DFT results

Compound & Case & Method & Remark & d_Ta-H [Å] & Smallest bond length d(Ta–Ta) [Å] & Maximum Ta–Ta bond length [Å] & Smallest r(Ta–Si) to the adsorbed species [Å] & Longest Ta–Si(ads) bond length [Å] \\
\hline
bare (110)-oriented tantalum surface & surface Ta atom (bonded to H and 10 Ta, and to 2 Si of the adsorbate; 0.1 Å above the adsorbate-free surface's top heavy atom) beside reacted Si2H6 (split into H2Si2 (on Ta) and 4 × H (on Ta)), adsorbed at a surface density of 0.81 × 10¹⁴ per cm² & r2SCAN+rVV10 & other products may be lower & 2.00 & 2.77 & 3.61 & 2.54 & 2.74 \\